DFT results

* In6Mg5Sc in #71: r²SCAN mean Bader basin volume V_Bader of Sc 13.8 Å3, mean Bader basin volume V_Bader of Mg 8.0 Å3, mean Bader basin volume V_Bader of In 35.9 Å3
* La7Sc in Fm-3m: r²SCAN mean Bader basin volume V_Bader of La 35.7 Å3, mean Bader basin volume V_Bader of Sc 32.0 Å3
* Mg6Ag5Ga in Cmmm: r²SCAN mean Bader basin volume V_Bader of Mg 6.3 Å3, mean Bader basin volume V_Bader of Ag 29.8 Å3, mean Bader basin volume V_Bader of Ga 30.1 Å3
* Co4Ni3Pt in #51: r²SCAN mean Bader basin volume V_Bader of Co 10.4 Å3, mean Bader basin volume V_Bader of Ni 10.9 Å3, mean Bader basin volume V_Bader of Pt 16.8 Å3
* Gd2O12S3 in #167: r²SCAN mean Bader basin volume V_Bader of Gd 15.1 Å3, mean Bader basin volume V_Bader of S 3.4 Å3, mean Bader basin volume V_Bader of O 17.8 Å3
* C7H7BrN2O in #4: r2SCAN+rVV10 mean Bader basin volume V_Bader of C 9.8 Å3, mean Bader basin volume V_Bader of H 5.1 Å3, mean Bader basin volume V_Bader of O 15.8 Å3, mean Bader basin volume V_Bader of N 15.6 Å3, mean Bader basin volume V_Bader of Br 36.3 Å3
* Sr2Ca2Ag in I41/amd: r²SCAN mean Bader basin volume V_Bader of Sr 30.8 Å3, mean Bader basin volume V_Bader of Ca 42.7 Å3, mean Bader basin volume V_Bader of Ag 60.7 Å3
* LiHfCoSn in F-43m: r²SCAN mean Bader basin volume V_Bader of Li 3.0 Å3, mean Bader basin volume V_Bader of Hf 15.7 Å3, mean Bader basin volume V_Bader of Co 17.8 Å3, mean Bader basin volume V_Bader of Sn 23.7 Å3
* C19H18O3 in Cc: r2SCAN+rVV10 mean Bader basin volume V_Bader of C 10.1 Å3, mean Bader basin volume V_Bader of H 6.5 Å3, mean Bader basin volume V_Bader of O 14.2 Å3
* AlCu3La2 in #194: r²SCAN mean Bader basin volume V_Bader of La 22.4 Å3, mean Bader basin volume V_Bader of Cu 19.0 Å3, mean Bader basin volume V_Bader of Al 14.6 Å3
* TiRu7O16 in Immm: r²SCAN mean Bader basin volume V_Bader of Ti 7.0 Å3, mean Bader basin volume V_Bader of Ru 10.6 Å3, mean Bader basin volume V_Bader of O 10.7 Å3
* Cs3Er2Br9 in R-3c: r2SCAN+rVV10 mean Bader basin volume V_Bader of Cs 38.8 Å3, mean Bader basin volume V_Bader of Er 15.1 Å3, mean Bader basin volume V_Bader of Br 39.0 Å3